Computed values

1. Pd₃Ti₂(001) slab in Cmcm, #63, 9.1 Å thick film: GGA-PBEsol surface energy σ 1.77 J/m²
2. NbSiC₂(112̄0) slab in R3m, #160, 8.0 Å thick film: AM05 (remark: doubtful: it includes the strain energy of another functional's geometry) surface energy σ 1.94 J/m²
3. wurtzite InSb(112̄0) slab, 11.4 Å thick film: MACE-MPA-0 (machine-learned potential) surface energy σ 0.37 J/m²
4. AlInCdO₄(112̄0) slab in R3m, #160, 6.6 Å thick film: MACE-MPA-0 (machine-learned potential) surface energy σ 0.78 J/m²